First-principles data

At the LDA level, an atomically thin sheet of TiSn$_{4}$Se$_{10}$ [C2/m] (layer count 1) shows a density of states within about 0.2 eV of the Fermi energy of 0.154 states/eV per atom.
According to LDA, Ti$_{2}$CSb [P6$_{3}$/mmc] has a density of states within about 0.2 eV of the Fermi energy of 0.702 states/eV per atom.
According to r2SCAN, the (010) facet of Co$_{2}$Pt$_{4}$CuAl [Cm] (d$_{slab}$ = 5.4 Å) has a density of states within about 0.2 eV of the Fermi energy of 0.621 states/eV per atom, a degree of spin polarisation around E$_{F}$ of -18.99 % and a maximum site-projected spin moment of 2.126 μB.
According to PBEsol, the (100) facet of Co$_{3}$Ni [Pmmn] (d$_{slab}$ = 7.9 Å) has a density of states within about 0.2 eV of the Fermi energy of 0.949 states/eV per atom, a degree of spin polarisation around E$_{F}$ of -65.59 % and a maximum site-projected spin moment of 1.788 μB.
At the PBEsol level, the (10$\bar{1}$0) facet of FeCo$_{4}$Pt [P6/mmm] (d$_{slab}$ = 6.9 Å) shows a density of states within about 0.2 eV of the Fermi energy of 0.973 states/eV per atom, a degree of spin polarisation around E$_{F}$ of -70.30 % and a maximum site-projected spin moment of 2.710 μB.
At the HSE06 level, the (100) facet of PdGeBi [C2/m] (d$_{slab}$ = 8.8 Å) shows a density of states within about 0.2 eV of the Fermi energy of 0.298 states/eV per atom.
According to r²SCAN+SOC, the (10$\bar{1}$0) facet of MgLaCu [P$\bar{6}$2m] (d$_{slab}$ = 19.8 Å) has a density of states within about 0.2 eV of the Fermi energy of 0.933 states/eV per atom.
At the HSE06 level, the (110) facet of Nb$_{3}$Ni$_{2}$ [I4/mmm] (d$_{slab}$ = 4.5 Å) shows a density of states within about 0.2 eV of the Fermi energy of 0.728 states/eV per atom.
At the PBEsol level, the (110) facet of Zr$_{4}$AuAg [P4/mmm] (d$_{slab}$ = 6.9 Å) shows a density of states within about 0.2 eV of the Fermi energy of 1.573 states/eV per atom.
According to HSE06, the (100) facet of Zr$_{4}$CoPt [I422] (d$_{slab}$ = 9.7 Å) has a density of states within about 0.2 eV of the Fermi energy of 0.759 states/eV per atom.
At the PBEsol level, the (101) facet of Fe$_{2}$PtPdNi$_{2}$ [P4/mmm] (d$_{slab}$ = 7.7 Å) shows a density of states within about 0.2 eV of the Fermi energy of 1.013 states/eV per atom, a degree of spin polarisation around E$_{F}$ of -58.75 % and a maximum site-projected spin moment of 3.009 μB.
According to HSE06, W$_{2}$Co [I4/mcm] has a density of states within about 0.2 eV of the Fermi energy of 0.569 states/eV per atom.
According to r2SCAN, the (010) facet of SrSn$_{5}$ [Immm] (d$_{slab}$ = 10.4 Å) (remark: doubtful) has a density of states within about 0.2 eV of the Fermi energy of 0.506 states/eV per atom.
At the mBEEF level, the (110) facet of Mg$_{2}$HfZn$_{3}$ [P4/mmm] (d$_{slab}$ = 8.9 Å) shows a density of states within about 0.2 eV of the Fermi energy of 0.471 states/eV per atom.
According to PBEsol, the (11$\bar{2}$0) facet of NiAs-type ScTe (d$_{slab}$ = 18.2 Å) has a density of states within about 0.2 eV of the Fermi energy of 0.798 states/eV per atom.
According to PBEsol, the (110) facet of La$_{2}$Ni [C2/m] (d$_{slab}$ = 3.5 Å) has a density of states within about 0.2 eV of the Fermi energy of 1.370 states/eV per atom.
According to vdW-DF2, Sc$_{5}$Ru$_{4}$Ga [P4/mmm] has a density of states within about 0.2 eV of the Fermi energy of 0.606 states/eV per atom.
At the r²SCAN+SOC level, Nb2WCN2 [P-6m2, No. 187] shows a density of states within about 0.2 eV of the Fermi energy of 0.242 states/eV per atom.
At the HSE06 level, Ni$_{2}$Sn$_{2}$Sb [P2$_{1}$/m] shows a density of states within about 0.2 eV of the Fermi energy of 0.318 states/eV per atom.
According to LDA, tetragonal VIr has a density of states within about 0.2 eV of the Fermi energy of 1.097 states/eV per atom and a mean Fermi speed of 4.405 10⁵ m/s.
At the LDA level, the (110) surface of Y2NiN2 [I4/mmm] (9.7 Å film) shows a density of states within about 0.2 eV of the Fermi energy of 0.194 states/eV per atom.
At the r2SCAN level, the (001) facet of cementite-type Cr$_{3}$C (d$_{slab}$ = 6.7 Å) shows a density of states within about 0.2 eV of the Fermi energy of 0.650 states/eV per atom.
At the r2SCAN level, the (001) facet of WPt$_{2}$ [Cmcm] (d$_{slab}$ = 9.0 Å) shows a density of states within about 0.2 eV of the Fermi energy of 0.643 states/eV per atom.
At the vdW-DF3-opt1 level, a (110) slab of HfAuCuIn (≈9-Å-thick layer) shows a density of states within about 0.2 eV of the Fermi energy of 0.478 states/eV per atom.
According to HSE06, a (110) film of Mg2AuAg (about 9 Å thick, with Cu for the outermost Ag) (remark: doubtful) has a density of states within about 0.2 eV of the Fermi energy of 0.306 states/eV per atom.
At the HSE06 level, the (110) facet of Y$_{5}$PdCu$_{4}$ [P4/mmm] (d$_{slab}$ = 4.9 Å) (remark: doubtful) shows a density of states within about 0.2 eV of the Fermi energy of 0.766 states/eV per atom.
At the BEEF-vdW level, a (110) slab of Ti$_{3}$TaNb (roughly 10 angstroms thick, using the ordered phase's crystallographic axes, outermost niobium atoms replaced by scandium) shows a density of states within about 0.2 eV of the Fermi energy of 1.621 states/eV per atom.
According to rMS-RPBEl, a (0001) film of Ru2IrO6 (about 8 Å thick ({111} on the underlying cubic axes), with S for the outermost O) has a density of states within about 0.2 eV of the Fermi energy of 0.638 states/eV per atom.
At the HISS+SOC level, the (11$\bar{2}$0) facet of KZrTe$_{2}$ [R3m] (d$_{slab}$ = 6.1 Å) shows a density of states within about 0.2 eV of the Fermi energy of 0.185 states/eV per atom.
According to HSE06, the (100) facet of LaNiGe$_{3}$ [I4mm] (d$_{slab}$ = 8.7 Å) (remark: doubtful) has a density of states within about 0.2 eV of the Fermi energy of 0.204 states/eV per atom.
At the PBEsol level, the (010) surface of ScPdAu4 [C2/m] (12.9 Å film) shows a density of states within about 0.2 eV of the Fermi energy of 0.445 states/eV per atom.
At the PBEsol level, MnP-type PdSi [Pnma] shows a density of states within about 0.2 eV of the Fermi energy of 0.238 states/eV per atom.